Simulation summary

- wurtzite GaN, Cd_Ga-In_Ga pair, charge 0, spin 1/2, about Cs symmetry, nucleus: N with 2 Ga at 1.89 Å, 1 In at 2.11 Å and 1 Cd at 2.14 Å, 3.39 Å from the atom with the most spin: HSE06 hybrid DFT ¹⁴N Fermi contact hyperfine constant 7.16 MHz, ¹⁴N anisotropic hyperfine constant b (A∥ = a + 2b) 7.48 MHz, ¹⁴N NQCC 0.86 MHz, asymmetry parameter η 0.33, ∫(ρ↑ − ρ↓) dV over the atom's Voronoi cell 0.146 electrons, Ns↑ − Ns↓ in the atom's PAW sphere 0.005 electrons
- 2H-AlN, Be_Al-v_Al pair, charge -1, spin 3/2, about Cs symmetry, nucleus: N with 1 Be at 1.76 Å and 2 Al at 1.87 Å, with the most spin: r2SCAN on HSE06 geometries (remark: a state with opposed spins is lower; the ground state is unsure; in a test radical the isotropic part was over 25% off the all-electron value) ¹⁴N Fermi contact hyperfine constant 15.8 MHz, ¹⁴N anisotropic hyperfine constant b (A∥ = a + 2b) 11.8 MHz
- hexagonal BN, Be_B-C_N pair, at the measured lattice, charge +1, spin 1/2, about Cs symmetry, nucleus: N with 2 B at 1.46 Å and 1 Be at 1.67 Å, with the most spin, mean of 2 alike: PBEsol on HSE06 geometries ¹⁴N Fermi contact hyperfine constant 14.3 MHz, ¹⁴N anisotropic hyperfine constant b (A∥ = a + 2b) 16.1 MHz, ¹⁴N NQCC 2.24 MHz, ∫(ρ↑ − ρ↓) dV over the atom's Voronoi cell 0.317 electrons
- HfZrO4 [Pc], Al on Hf's site next to N on O's site, polar orthorhombic phase, Hf and Zr in alternate (001) planes, charge -1, spin 1/2, on the O site with 2 Hf and 1 Zr at a mean 2.11 Å, about C1 symmetry, nucleus: N with 1 Al at 1.97 Å, 1 Hf at 2.23 Å and 1 Zr at 2.25 Å, part of the defect and with the most spin: r2SCAN on HSE06 geometries (remark: this charge is never the stable one; in a test radical the isotropic part was over 25% off the all-electron value) ¹⁴N Fermi contact hyperfine constant 47.4 MHz, ¹⁴N anisotropic hyperfine constant b (A∥ = a + 2b) 37.9 MHz